Simulation summary

- In$_3$PAs$_2$ (Imm2, no. 44): LDA bulk modulus 64 GPa
- WN (tungsten mononitride) (P6$_3$mc, no. 186), point defect N$_\text{i}^{×}$, supercell of 36 atoms: PBEsol largest atomic shift in the host crystal 1.438 Å
- Zr$_3$Ti$_3$V$_2$C$_4$N$_4$ (P2/m, no. 10): LDA (remark: doubtful: it includes the strain energy of another functional's geometry) mixing enthalpy with respect to R$\bar{3}$m Ti$_3$VC$_2$N$_2$ and R$\bar{3}$m Zr$_3$VC$_2$N$_2$ 57.56 meV atom⁻¹
- TaW$_2$SnSe$_3$S$_5$ (P3m1, no. 156), point defect v$_\text{Se}^{×}$ (next to 3 Ta), supercell of 48 atoms: PBE+D3(BJ) mean density of states in a window of roughly ±0.4 eV centred on E$_F$ 0.258 states/eV per atom
- In2S3 (R-3c), (0001) surface, 11.7 Å film: PBE+D3(BJ) ionization potential 6.86 eV
- Zr$_2$VN$_3$ (P$\bar{3}$m1, no. 164): PET-OMat-S (machine-learned potential) G$_H$ 124.8 GPa, Young's modulus E in the Hill approximation 318.2 GPa, C$_{11}$ 376.9 GPa, C$_{12}$ 143.7 GPa, C$_{13}$ 174.4 GPa, C$_{33}$ 380.3 GPa
- Cu$_2$Zn (I4/mmm, no. 139), point defect N$_\text{i}^{×}$, 27-atom simulation cell, with respect to the elemental phases: LDA (remark: doubtful: it includes the strain energy of another functional's geometry) formation enthalpy 0.91 eV
- rhombohedral bismuth(III) selenide (R$\bar{3}$m, no. 166), two-dimensional structure, thickness 1 layer: PBE+D3 CBM depth below vacuum 4.99 eV